Calculated properties

Formula, Case, Functional, Remark, Average bond length d_avg in cation layer 7 counted from the face on the positive side of the polarization [Å], Average bond length d_avg in cation layer 8 counted from the face on the positive side of the polarization [Å]
a free-standing (011) film of 8 cation layers cut from polar orthorhombic (Pca21) Hf0.5Zr0.5O2, "polar axis c, Hf and Zr in alternate planes, with 1 × (O replaced by NH) on each face per 37 Å² cell", r2SCAN+rVV10, not checked against measurements; it may have no barrier to the lower form; only metastable, 2.147, 2.092